First-principles data

At the r²SCAN, harmonic level, MgZr3C2 [P63/mmc] (element: Zr) shows a single-axis r.m.s. atomic displacement √⟨u²⟩ of Zr at T = 298 K (r2SCAN meta-GGA) of 0.059 angstrom.